r2SCAN meta-GGA gives cubic Gd3InN (Pm-3m) a small-sphere absorption in water over the 400–700 nm range of 16 μm²/μm³ and a small-sphere absorption in water over the 700–1350 nm range of 4.3 μm²/μm³.